Q: What does r²SCAN give for a Ge substitutional on Al adjacent to a N interstitial in wurtzite AlN (P63mc, hexagonal) (lowest-energy configuration for each charge state) (remark: not checked against measurements)?
A: The transition level ε(0/-2) measured from the VBM is 3.87 eV, the pressure derivative of the (0/-2) level position above the valence-band maximum is 11 meV/GPa and the pressure coefficient of EC − ε(0/-2) is 31 meV/GPa.

Q: What does HSE06 give for H at an interstitial site adjacent to N at an interstitial site in baddeleyite-type HfO2 (total magnetic moment 1 μB for q = +3 and 0 μB for q = +2, metastable configuration at q = +2) (remark: the pair isn't bound at some charges)?
A: The transition level ε(+3/+2) measured from the VBM is 1.83 eV and the transition level ε(+3/+2) measured down from the CBM is 3.89 eV.

Q: What does r²SCAN+rVV10 with HSE06 band edges give for an Y substitutional on Sb in orthorhombic Sb2Se3 (Pnma, orthorhombic) (4c site, 6-fold coordinated by selenium, average site–Se distance 2.95 Å) (remark: the carriers may be the host's own; a charge may not be stable; less sure for a partly filled d or f shell)?
A: The transition level ε(+2/0) measured from the VBM is 0.27 eV, the transition level ε(+2/0) measured down from the CBM is 1.14 eV, the transition level ε(0/-2) measured from the VBM is 1.29 eV and the transition level ε(0/-2) measured down from the CBM is 0.12 eV.

Task: estimate the r²SCAN+rVV10 with spin–orbit coupling result for an adatom of O on free-standing monolayer BiOCl (remark: the same atoms are lower as another defect; such values missed their lab check).
Answer: transition level ε(0/-1) measured from the VBM 1.32 eV, transition level ε(0/-1) measured down from the CBM 1.52 eV, (0/-1) transition level referenced to vacuum -6.41 eV, transition level ε(-1/-2) measured from the VBM 1.82 eV, transition level ε(-1/-2) measured down from the CBM 1.03 eV and (-1/-2) transition level referenced to vacuum -5.92 eV

Task: estimate the DD-RSH-CAM result for Cr at an interstitial site in alpha-Al2O3 (R-3c, rhombohedral) (remark: a lower state may be missing; the guest may have taken a host atom's site; less sure for a partly filled d or f shell; the carriers may be the host's own; a charge may not be stable; the host's gap may be too wide; this method missed its lab check).
Answer: transition level ε(+4/+3) measured from the VBM 0.80 eV and transition level ε(+4/+3) measured down from the CBM 9.18 eV

Task: estimate the DD-RSH-CAM result for a Na substitutional on Hf in orthorhombic ordered Hf0.5Zr0.5O2 (Cmmm, orthorhombic).
Answer: transition level ε(+1/0) measured from the VBM 1.20 eV, transition level ε(+1/0) measured down from the CBM 5.25 eV, transition level ε(0/-2) measured from the VBM 1.84 eV, transition level ε(0/-2) measured down from the CBM 4.62 eV, transition level ε(-2/-3) measured from the VBM 1.94 eV and transition level ε(-2/-3) measured down from the CBM 4.51 eV

Task: estimate the G0W0@r²SCAN + r²SCAN relaxation energies result for a B substitutional on N in orthorhombic Si2ON2 (Cmc21, orthorhombic) (remark: a charge may not be stable; the host's gap may be too narrow; not converged with the cell's size; not checked against measurements).
Answer: transition level ε(+2/+1) measured from the VBM 1.24 eV and transition level ε(+1/0) measured from the VBM 0.60 eV

Task: estimate the G0W0@r²SCAN + r²SCAN+rVV10 relaxation energies result for C at an interstitial site in cubic ordered InAs0.25P0.75 (P-43m, cubic) (chemically ordered alloy) (remark: a charge may not be stable; a lower state may be missing; not converged with the cell's size; not checked against measurements).
Answer: transition level ε(+2/+1) measured from the VBM 0.37 eV

Task: estimate the DD-RSH-CAM + a hydrogenic model with r²SCAN's band mass result for Ta at an interstitial site in galena (PbS) (remark: a lower state may be missing; spin-orbit coupling matters here, and is left out; less sure for a partly filled d or f shell; an unsure finite-size correction; this method missed its lab check).
Answer: transition level ε(+5/+4) measured from the VBM 0.56 eV and transition level ε(+5/+4) measured down from the CBM 0.03 eV

Q: What does dielectric-dependent range-separated hybrid r²SCAN give for Si atom occupying the N lattice site of a freestanding h-BN single layer (remark: such values missed their lab check)?
A: The transition level ε(+1/0) measured from the VBM is 1.27 eV, the (+1/0) transition level referenced to vacuum is -6.58 eV, the transition level ε(0/-1) measured from the VBM is 4.53 eV and the (0/-1) transition level referenced to vacuum is -3.32 eV.

Task: estimate the r²SCAN+rVV10 with HSE06 band edges result for Pt on W's site in 2H-WSe2 (P63/mmc) (remark: spin-orbit coupling matters here, and is left out; less sure for a partly filled d or f shell; a charge may not be stable).
Answer: transition level ε(-1/-2) measured from the VBM 1.36 eV and transition level ε(-1/-2) measured down from the CBM 0.14 eV

Task: estimate the G0W0@r²SCAN + r²SCAN relaxation energies result for a Co substitutional on B in cubic BP (remark: less sure for a partly filled d or f shell; not converged with the cell's size; not checked against measurements).
Answer: transition level ε(+1/0) measured from the VBM 0.85 eV and transition level ε(0/-1) measured from the VBM 1.42 eV

Q: What does G0W0@r²SCAN + r²SCAN relaxation energies give for interstitial C in zinc-blende ZnSe (F-43m) (remark: a lower state may be missing; the host's gap may be too narrow; not converged with the cell's size; not checked against measurements)?
A: The transition level ε(+2/+1) measured from the VBM is 0.64 eV.

Task: estimate the HSE06 result for a Ta substitutional on Ge in zinc-blende Ge0.5Si0.5 (remark: spin-orbit coupling matters here, and is left out; less sure for a partly filled d or f shell; a charge may not be stable).
Answer: transition level ε(+1/0) measured from the VBM 0.05 eV and transition level ε(+1/0) measured down from the CBM 1.04 eV

Task: estimate the r²SCAN+rVV10 result for N on an outer site of S in free-standing monolayer TiS3 (remark: such values missed their lab check).
Answer: transition level ε(+1/0) measured from the VBM -0.51 eV, transition level ε(+1/0) measured down from the CBM 1.03 eV, (+1/0) transition level referenced to vacuum -6.10 eV, transition level ε(0/-1) measured from the VBM 0.32 eV, transition level ε(0/-1) measured down from the CBM 0.20 eV and (0/-1) transition level referenced to vacuum -5.27 eV

Task: estimate the DD-RSH-CAM result for Ru on Ti's site in cubic SrTiO3 (Pm-3m) (remark: not converged with the cell's size; less sure for a partly filled d or f shell; a charge may not be stable).
Answer: transition level ε(+4/+3) measured from the VBM 0.19 eV and transition level ε(+4/+3) measured down from the CBM 4.08 eV

Q: What does DD-RSH-CAM give for interstitial W in GeSi3 (P-4m2) (an ordered alloy) (remark: a lower state may be missing; spin-orbit coupling matters here, and is left out; less sure for a partly filled d or f shell; this method missed its lab check)?
A: The transition level ε(+1/0) measured from the VBM is 0.31 eV and the transition level ε(+1/0) measured down from the CBM is 0.59 eV.

Q: What does G0W0@r²SCAN + r²SCAN relaxation energies give for Ti at an interstitial site in monoclinic ZrO2 (remark: a lower state may be missing; less sure for a partly filled d or f shell; an unsure finite-size correction; the host's gap may be too narrow; not converged with the cell's size; not checked against measurements)?
A: The transition level ε(+4/+3) measured from the VBM is 2.54 eV.

Task: estimate the r²SCAN with HSE06 band edges result for a Mo substitutional on Ta in orthorhombic Ta3N5 (Cmcm, orthorhombic) (8f site, 6-fold N coordination, ⟨d⟩ = 2.09 Å) (remark: less sure for a partly filled d or f shell; a charge may not be stable).
Answer: transition level ε(+1/0) measured from the VBM 1.77 eV, transition level ε(+1/0) measured down from the CBM 0.50 eV, transition level ε(0/-1) measured from the VBM 1.99 eV and transition level ε(0/-1) measured down from the CBM 0.28 eV

Q: What does PBEsol on r²SCAN geometries give for an extra In atom in organosilicate glass (SiCOH) with two methyl groups to three Si (mean over cells' lowest sites) (remark: not checked against measurements; the glass is a bond-switching model; inside a band)?
A: The transition level ε(+2/+1) measured from the VBM is -0.69 eV.

Q: What does HSE06 give for a Mg substitutional on Mo in 2H-MoS2 (remark: the carriers may be the host's own)?
A: The transition level ε(-1/-2) measured from the VBM is 0.89 eV and the transition level ε(-1/-2) measured down from the CBM is 0.56 eV.

Q: What does G0W0@r²SCAN + r²SCAN relaxation energies give for Ir on Ga's site in zinc-blende GaAs (F-43m) (remark: spin-orbit coupling matters here, and is left out; less sure for a partly filled d or f shell; not converged with the cell's size; not checked against measurements)?
A: The transition level ε(+1/0) measured from the VBM is 0.65 eV and the transition level ε(0/-1) measured from the VBM is 1.06 eV.

Q: What does r²SCAN give for a vacancy of Si in 4H-SiC (P63mc) (on the quasi-cubic site of Si, net spin 3 μB at charge -1 and 2 μB at charge -2, in a metastable form at charge -1) (remark: this method missed its lab check)?
A: The transition level ε(-1/-2) measured from the VBM is 2.00 eV and the transition level ε(-1/-2) measured down from the CBM is 0.60 eV.

Task: estimate the DD-RSH-CAM result for Nb on Hf's site in HfSiO4 (I41/amd) (remark: less sure for a partly filled d or f shell; this method missed its lab check).
Answer: transition level ε(+1/0) measured from the VBM 4.56 eV, transition level ε(+1/0) measured down from the CBM 4.31 eV, transition level ε(0/-1) measured from the VBM 6.34 eV and transition level ε(0/-1) measured down from the CBM 2.52 eV

Q: What does DD-r²SCAN give for a vacancy on the In sublattice in bixbyite In2O3 (lowest-energy configuration for each charge state) (remark: its two charges lie on unlike sites or axes; not checked against measurements)?
A: The transition level ε(0/-3) measured from the VBM is 2.51 eV, the pressure derivative of the (0/-3) level position above the valence-band maximum is 14 meV/GPa and the pressure coefficient of EC − ε(0/-3) is 22 meV/GPa.

Q: What does r²SCAN+rVV10 with spin–orbit coupling give for Zn replacing one Sn atom in isolated 1L puckered SnS (remark: depends on the cell's size; one charge is never the lowest in HSE06 (negative U); such values missed their lab check)?
A: The transition level ε(+1/0) measured from the VBM is -0.29 eV, the transition level ε(+1/0) measured down from the CBM is 2.08 eV and the (+1/0) transition level referenced to vacuum is -5.25 eV.

Q: What does r²SCAN give for Cr on Si's site in diamond cubic Si (Fd-3m) (net spin 2 μB at charge 0 and 3 μB at charge -1) (remark: may be a broken-symmetry spin state; one charge would lose its carrier to a band; this method missed its lab check)?
A: The transition level ε(0/-1) measured from the VBM is 0.78 eV and the transition level ε(0/-1) measured down from the CBM is 0.00 eV.

Task: estimate the HSE06 result for substitutional Si on the S site in freestanding 1T-HfS2 monolayer (remark: depends on the cell's size; one charge is never the lowest in HSE06 (negative U); such values missed their lab check).
Answer: transition level ε(+1/0) measured from the VBM 1.49 eV, transition level ε(+1/0) measured down from the CBM 0.70 eV and (+1/0) transition level referenced to vacuum -5.57 eV

Q: What does HSE06 give for Al adatom on free-standing monolayer GaS (remark: such values missed their lab check)?
A: The transition level ε(+1/0) measured from the VBM is 2.48 eV, the transition level ε(+1/0) measured down from the CBM is 0.76 eV, the (+1/0) transition level referenced to vacuum is -4.30 eV, the transition level ε(0/-1) measured from the VBM is 2.54 eV, the transition level ε(0/-1) measured down from the CBM is 0.70 eV and the (0/-1) transition level referenced to vacuum is -4.24 eV.

Q: What does DD-RSH-CAM + a hydrogenic model with r²SCAN's band mass give for a Sn substitutional on Al in B3 AlP (remark: this method missed its lab check)?
A: The transition level ε(+1/0) measured from the VBM is 2.44 eV and the transition level ε(+1/0) measured down from the CBM is 0.05 eV.

Task: estimate the DD-RSH-CAM result for a B substitutional on N in α-Si3N4 (P31c, trigonal) (at the 2a Wyckoff position with 3 Si nearest neighbours, average distance 1.73 Å) (remark: the carriers may be the host's own; a charge may not be stable).
Answer: transition level ε(+2/+1) measured from the VBM 0.57 eV and transition level ε(+2/+1) measured down from the CBM 6.68 eV

Task: estimate the DD-RSH-CAM result for Mg on a lattice site in cubic C (Fd-3m, cubic).
Answer: transition level ε(+1/0) measured from the VBM 1.56 eV, transition level ε(+1/0) measured down from the CBM 4.00 eV, transition level ε(0/-1) measured from the VBM 2.26 eV, transition level ε(0/-1) measured down from the CBM 3.29 eV, transition level ε(-1/-2) measured from the VBM 3.14 eV and transition level ε(-1/-2) measured down from the CBM 2.42 eV